compound  symmetry  case  functional  remark  result  expt.
C15 TaV2  Fd-3m  -4.5% biaxial strain in the (001) plane  vdW-DF2  -  electronic density of states near the Fermi level (within about 0.2 eV) 1.036 states/eV per atom  -
Li2NbSe2  P-4m2, no. 115  -  DFT-LDA  -  electronic density of states near the Fermi level (within about 0.2 eV) 1.058 states/eV per atom  -
zinc silicon nitride  P-6m2, no. 187  -  rVV10  -  electronic density of states near the Fermi level (within about 0.2 eV) 0.310 states/eV per atom; avg. Fermi velocity v_F 4.397 10⁵ m/s; modulus of rigidity (Hill average) 17.09 GPa; Young's modulus (Voigt–Reuss–Hill average) 48.66 GPa; C11 296.0 GPa; C12 292.0 GPa  -
alpha-elemental iron  -  -  PW91  -  electronic density of states near the Fermi level (within about 0.2 eV) 0.940 states/eV per atom; avg. Fermi velocity v_F 4.229 10⁵ m/s; degree of spin polarisation around E_F 44.08 %; largest single-site spin moment (m_max) 2.131 Bohr magnetons  ordered moment = 2.18 μB (for Fe, net of 3d and 4s parts, neutron diffraction)
LaAg2  P6/mmm, no. 191  -  PW91  -  electronic density of states near the Fermi level (within about 0.2 eV) 0.875 states/eV per atom  -
WMoN2  P3m1, no. 156  -3% biaxial strain in the (0001) plane  RPBE  -  electronic density of states near the Fermi level (within about 0.2 eV) 0.355 states/eV per atom  -
Ga4N2PAs  Pm, no. 6  +0.8% biaxial strain in the (010) plane  GGA-PBEsol  -  electronic density of states near the Fermi level (within about 0.2 eV) 0.114 states/eV per atom; E_strain 1.322 meV/atom; half-trace of the in-plane stress tensor (compression negative) 1.646 GPa  -
B1 vanadium monocarbide  -  -  GGA-PBE  -  electronic density of states near the Fermi level (within about 0.2 eV) 0.565 states/eV per atom; avg. Fermi velocity v_F 4.670 10⁵ m/s  -
ScCd3  Fm-3m, no. 225  at 3 GPa  DFT-LDA  -  electronic density of states near the Fermi level (within about 0.2 eV) 0.387 states/eV per atom; avg. Fermi velocity v_F 6.688 10⁵ m/s  -
HfCd2  Fd-3m, no. 227  -  GGA-PBEsol  -  electronic density of states near the Fermi level (within about 0.2 eV) 1.242 states/eV per atom  -
TaWS2Se2  P3m1, no. 156  +1.5% biaxial strain in the (0001) plane  r2SCAN+rVV10  doubtful: the average over energy may be far from the value at the Fermi level itself, and can even change the other way  electronic density of states near the Fermi level (within about 0.2 eV) 0.427 states/eV per atom  -
Sr2HfMnO6  P4/mmm  -2.4% biaxial strain in the (001) plane  RPBE  not the ground state; doubtful  electronic density of states near the Fermi level (within about 0.2 eV) 0.094 states/eV per atom; degree of spin polarisation around E_F 77.52 %  -